Computed values

PET-OMAD-S (machine-learned potential) gives monoclinic Ga3AlTa2Sc2Si4 (space group C2, no. 5) a modulus of rigidity (Hill average) of 44.44 GPa, a polycrystalline Young's modulus (Hill) of 118.8 GPa, a maximum zone-centre vibrational frequency of the computational cell of 364.7 cm^-1 and an energy of mixing ΔE_mix (reference states: ScTaGa2Si2 and ScTaAl2Si2, both in space group C2) of -2.108 meV per atom. EAM (force field) gives monoclinic Ni3Co3Pt2 (space group C2/m, no. 12) a modulus of rigidity (Hill average) of 62.82 GPa, a polycrystalline Young's modulus (Hill) of 170.4 GPa, a maximum zone-centre vibrational frequency of the computational cell of 287.1 cm^-1, an energy of mixing ΔE_mix (reference states: PtNi3 and PtCo3, both in space group Cmmm) of 0.855 meV per atom, a polycrystalline Poisson's ratio ν (Hill average) of 0.357 and a longitudinal sound velocity v_l (polycrystalline) of 4.621 km/s. SevenNet-l3i5 (machine-learned potential) predicts that rhombohedral BiLi2SbO6 (space group R3, no. 146) has a modulus of rigidity (Hill average) of 21.11 GPa, a polycrystalline Young's modulus (Hill) of 57.35 GPa, a maximum zone-centre vibrational frequency of the computational cell of 594.0 cm^-1, an energy of mixing ΔE_mix (reference states: LiBiO3 and LiSbO3, both in space group R-3) of 7.995 meV per atom, a polycrystalline Poisson's ratio ν (Hill average) of 0.358 and a longitudinal sound velocity v_l (polycrystalline) of 4.033 km/s. SevenNet-l3i5 (machine-learned potential) predicts that monoclinic Sn2HfGeO8 (space group P2/m, no. 10) has a modulus of rigidity (Hill average) of 92.20 GPa, a polycrystalline Young's modulus (Hill) of 237.9 GPa, a polycrystalline Poisson's ratio ν (Hill average) of 0.290, a longitudinal sound velocity v_l (polycrystalline) of 6.605 km/s, a polycrystalline transverse sound velocity of 3.591 km/s and a Θ_D (elastic) of 522.0 K. MACE-MPA-0 (machine-learned potential) gives trigonal Al3NiCoRu (space group P3m1, no. 156) a modulus of rigidity (Hill average) of 85.54 GPa, a polycrystalline Young's modulus (Hill) of 221.9 GPa, an elastic modulus C11 of 316.8 GPa, an elastic modulus C12 of 127.0 GPa, an elastic modulus C13 of 101.7 GPa and an elastic modulus C33 of 345.9 GPa. PBE predicts that Ga3As2Bi (space group Cm) (remark: doubtful) has a modulus of rigidity (Hill average) of 28.60 GPa, a polycrystalline Young's modulus (Hill) of 72.14 GPa and a polycrystalline Poisson's ratio ν (Hill average) of 0.261. MACE-MPA-0 (machine-learned potential) gives monoclinic Al2GaInO6 (space group Cm, no. 8) a modulus of rigidity (Hill average) of 69.61 GPa, a polycrystalline Young's modulus (Hill) of 181.2 GPa, a polycrystalline Poisson's ratio ν (Hill average) of 0.301, a longitudinal sound velocity v_l (polycrystalline) of 7.053 km/s, a polycrystalline transverse sound velocity of 3.760 km/s and a Θ_D (elastic) of 557.6 K. PBEsol gives orthorhombic GaAlLu2B8 (space group Amm2, no. 38) a modulus of rigidity (Hill average) of 129.6 GPa, a polycrystalline Young's modulus (Hill) of 313.4 GPa, a maximum zone-centre vibrational frequency of the computational cell of 988.0 cm^-1, an energy of mixing ΔE_mix (reference states: LuAlB4 and LuGaB4, both in space group Cmmm) of 1.185 meV per atom, a polycrystalline Poisson's ratio ν (Hill average) of 0.209 and a longitudinal sound velocity v_l (polycrystalline) of 6.835 km/s.